First-principles data

Si(100)-(2×1), with one H on each dimer atom, etch step (*Si)2(*SiH)Si(OCH3) + H2O(g) → (*Si)2Si(OCH3)(OH) + *SiH2 (H2O breaking the Si-Si dimer bond), 1.18 nm² cell | r2SCAN+rVV10 (remark: its k-points omit Γ, so the gap may be too wide) | calculated band gap of the thin slab before the reaction step, including surface states: 1.65 eV | calculated HOMO–LUMO gap of the thin slab at the transition state, including surface states: 1.68 eV | calculated E_gap (thin slab, incl. surface states, products adsorbed): 1.71 eV
α-quartz SiO2(0001) with 9.7 F per nm², etch step (*O)2SiF2 + CF4(g) → (*O)SiF3 + *OCF3 (CF4 breaking the Si-O back bond), 1.44 nm² cell | HSE06-D3(BJ)//r2SCAN+rVV10 (remark: one edge is a state of the slab's back) | calculated band gap of the thin slab before the reaction step, including surface states: 7.75 eV | vacuum-referenced highest occupied eigenvalue of the slab prior to the step: -10.33 eV | LUMO level of the slab before the etch step (E_vac = 0): -2.58 eV | calculated HOMO–LUMO gap of the thin slab at the transition state, including surface states: 3.83 eV | calculated E_gap (thin slab, incl. surface states, products adsorbed): 7.73 eV
β-Si₃N₄(0001) with NH₂ and NH coverages of 6.0 and 6.0 nm⁻², etch step (*N)2GeF2 + HF(g) + H2O(g) → (*N)GeF3···*NH + H2O(g) (HF adding across the Ge-N back bond, with H2O as the proton's relay; once the site has reacted with 1 HF; Ge in place of the reacting Si atom; the site also has a dative bond to *NH2), 1.50 nm² surface cell | HSE06-D3(BJ)//r2SCAN+rVV10 | calculated band gap of the thin slab before the reaction step, including surface states: 4.49 eV | vacuum-referenced highest occupied eigenvalue of the slab prior to the step: -5.33 eV | LUMO level of the slab before the etch step (E_vac = 0): -0.84 eV | calculated HOMO–LUMO gap of the thin slab at the transition state, including surface states: 4.81 eV | calculated E_g (thin slab with surface states, after the step, any gaseous product desorbed): 4.65 eV | slab HOMO energy vs. vacuum after reaction, with any gas-phase product removed: -5.52 eV